At the HSE06+BSE level, SrCaMg4O6 (C2/m) shows a 589 nm refractive index with excitonic contributions included of 1.930.
At the HSE06+BSE level, YLuAl2O6 (P-3m1) shows a 589 nm refractive index with excitonic contributions included of 1.932.
As measured, unstrained HfO2 (phase not stated) has a refractive index of 1.95 (infrared). At the G0W0+BSE level, hafnia (Pbcn) (-0.75% uniaxial strain along [001]) shows a 589 nm refractive index with excitonic contributions included of 2.140.
According to HSE06+BSE, Pb2CdBr6 (P-31m) (-1.5% uniaxial strain along [11-20]) has a 589 nm refractive index with excitonic contributions included of 2.486.
At the HSE06+BSE level, Rb2Li2SeTe (P4mm) shows a 589 nm refractive index with excitonic contributions included of 2.446.
According to HSE06+BSE, LaHI2 (P63/mmc) has a 589 nm refractive index with excitonic contributions included of 2.479.
According to G0W0+BSE, Na2CaBr4 (I4/mmm) has a 589 nm refractive index with excitonic contributions included of 1.747.
According to HSE06+BSE, Ca2SnO4 (Pbam) (+1.5% biaxial strain in the (010) plane) has a 589 nm refractive index with excitonic contributions included of 1.990.
According to HSE06+BSE, wolframite-type gallium tantalate (+1% biaxial strain in the (001) plane) has a 589 nm refractive index with excitonic contributions included of 2.263.
Experimentally, unstrained ZrO2 (phase not stated) has a refractive index of 2.19 (average index). At the HSE06+BSE level, ferroelectric orthorhombic zirconium dioxide (+1.5% shear strain between [010] and [100]) shows a 589 nm refractive index with excitonic contributions included of 2.341.
At the HSE06+BSE level, tetracyanoethylene (Pm-3m) shows a 589 nm refractive index with excitonic contributions included of 2.153.
When PbAs2O6 (P-31m) is measured, the refractive index is 2.2 (mean index, visible light). At the HSE06+BSE level, PbAs2O6 (P-31m) shows a 589 nm refractive index with excitonic contributions included of 2.126.
According to HSE06+BSE, C4H10N4O2 (P-1) (at 1 GPa) has a 589 nm refractive index with excitonic contributions included of 1.722.
At the HSE06+BSE level, hexagonal delafossite ScCuO2 (+4.5% shear strain between [11-20] and [1-100]) shows a 589 nm refractive index with excitonic contributions included of 2.501.
According to HSE06+BSE, Pb2ZnO2Cl2 (C2/m) has a 589 nm refractive index with excitonic contributions included of 2.426.
At the HSE06+BSE level, LaBiSc2O6 (Pmn21) shows a 589 nm refractive index with excitonic contributions included of 2.475.
At the HSE06+BSE level, MgBe3Se4 (P-43m) (+1.5% biaxial strain in the (001) plane) shows a 589 nm refractive index with excitonic contributions included of 2.585.
At the HSE06+BSE level, thortveitite-type indium disilicate (+1.6% uniaxial strain along [001]) shows a 589 nm refractive index with excitonic contributions included of 1.893.
At the HSE06+BSE level, BaPbIn4O8 (Pm) shows a 589 nm refractive index with excitonic contributions included of 2.253.
According to HSE06+BSE, Cd2HfTiO6 (R3) (+3% uniaxial strain along [0001]) has a 589 nm refractive index with excitonic contributions included of 2.308.
At the HSE06+BSE level, zinc cyanamide (R-3m) (+1% uniaxial strain along [1-100]) shows a 589 nm refractive index with excitonic contributions included of 2.225.
As measured, Y2O3 (Ia-3) has a refractive index of 1.92 (average index). According to G0W0+BSE, A-type yttria has a 589 nm refractive index with excitonic contributions included of 2.114.
In experiments on unstrained MgAl2O4 (spinel, Fd-3m), the refractive index is 1.719 (at 589 nm, natural mineral). According to HSE06+BSE, MgAl2O4 spinel (Fd-3m) (-0.5% biaxial strain in the (110) plane) has a 589 nm refractive index with excitonic contributions included of 1.806.
At the G0W0+BSE level, InAlO3 (R3c) (-3% biaxial strain in the (10-10) plane, other dimensions held) shows a 589 nm refractive index with excitonic contributions included of 1.924.
According to G0W0+BSE, Zn3P2O8 (P-1) has a 589 nm refractive index with excitonic contributions included of 1.760.
In the lab, unstrained BaS (Fm-3m) shows a refractive index of 2.16 (at 590 nm). According to G0W0+BSE, rock-salt barium sulfide (Fm-3m) (+1.6% biaxial strain in the (111) plane) has a 589 nm refractive index with excitonic contributions included of 2.245.
In experiments on AlN (P63mc) at ambient pressure, the refractive index is 2.15 (at 413.3 nm). At the G0W0+BSE level, 3C-aluminum nitride (at 3 GPa) shows a 589 nm refractive index with excitonic contributions included of 2.182.
According to HSE06+BSE, BaSrSc4O8 (P-31m) has a 589 nm refractive index with excitonic contributions included of 1.980.
As measured, GeO2 (hexagonal, P3121) has a refractive index of 1.71. According to HSE06+BSE, germania (Pnma) has a 589 nm refractive index with excitonic contributions included of 1.971.
According to HSE06+BSE, ordered Al0.25Ga0.75N (Pmm2) has a 589 nm refractive index with excitonic contributions included of 2.430.
At the HSE06+BSE level, SrCaMg4Al4N8 (P1) shows a 589 nm refractive index with excitonic contributions included of 2.347.
In the lab, unstrained BaAl2O4 (P63) shows a refractive index of 1.683 (at 589 nm). At the HSE06+BSE level, barium aluminate (P6322) (+2.4% uniaxial strain along [0001]) shows a 589 nm refractive index with excitonic contributions included of 1.792.